Crystal & Symmetry & Functional & Bulk elastic modulus [GPa] \\
\hline
orthorhombic TlCuTiS$_{3}$ & Cmc2$_{1}$ & r2SCAN+rVV10 & 39 \\
tetragonal Nb$_{4}$CoGe & P4/mcc & GGA-PBEsol & 199 \\
trigonal Co$_{2}$Ga$_{3}$ & P$\bar{3}$m1 & LDA & 171 \\
hexagonal Ca$_{3}$AsP$_{2}$ & P$\bar{6}$2m & r2SCAN+rVV10 & 56 \\
monoclinic Cu$_{2}$Ni$_{3}$Se$_{8}$ & C2/m & GGA-PBEsol & 80 \\
trigonal Sc$_{6}$O & P$\bar{3}$1m & r2SCAN+rVV10 & 74 \\
tetragonal CuHg$_{2}$GaS$_{4}$ & I$\bar{4}$ & r2SCAN+rVV10 & 74 \\
rhombohedral CaZrAs$_{2}$ & R$\bar{3}$m & r2SCAN+rVV10 & 79 \\
tetragonal Zr$_{6}$Sn$_{2}$O & P4/mnc & GGA-PBEsol & 128 \\
hexagonal ScMoB$_{4}$ & P6/mmm & r²SCAN & 252 \\
triclinic SrCo$_{2}$(AsO$_{4}$)$_{2}$ & P$\bar{1}$ & r2SCAN+U & 73 \\
orthorhombic Ti$_{3}$Sn$_{7}$O$_{20}$ & Cmmm & r²SCAN & 216 \\